DFT results

AgIn4 [I4/mmm] | WC | shear modulus (Hill average): 5.33 GPa | Young's modulus (Hill average): 15.45 GPa | elastic constant C11: 61.22 GPa | elastic constant C12: 43.66 GPa | elastic constant C13: 46.07 GPa | elastic constant C33: 55.27 GPa
CoCu [P4/nmm] | MEAM (force field) | shear modulus (Hill average): 60.21 GPa | Young's modulus (Hill average): 159.6 GPa | elastic constant C11: 200.5 GPa | elastic constant C12: 116.2 GPa | elastic constant C13: 129.2 GPa | elastic constant C33: 223.3 GPa
NbGa [I4_1/amd] | PET-OMAD-S (machine-learned potential) | shear modulus (Hill average): 77.38 GPa | Young's modulus (Hill average): 199.1 GPa | elastic constant C11: 234.1 GPa | elastic constant C12: 131.9 GPa | elastic constant C13: 93.36 GPa | elastic constant C33: 293.9 GPa
KN3 [R-3m] | PET-OMat-S (machine-learned potential) | shear modulus (Hill average): 4.90 GPa | Young's modulus (Hill average): 13.37 GPa | elastic constant C11: 21.61 GPa | elastic constant C12: 7.91 GPa | elastic constant C13: 14.63 GPa | elastic constant C33: 45.94 GPa